formula, space group, theory, remark, highest-frequency Γ mode without LO–TO splitting [1/cm]
NbGaS4, "P2/m, monoclinic", PBE+D3(BJ), without LO-TO splitting, 352